First-principles data

Formula  Space group  System  Theory  Remark  Surface energy [J/m²]
As3 Ga3 In1 P1(010) slab  P1, No. 1  t_film = 4.0 Å  optPBE-vdW  doubtful: it includes the strain energy of another functional's geometry  0.53
Al1 Bi2 In1(110) slab  I-42d, No. 122  t_film = 9.3 Å  r2SCAN  -  0.39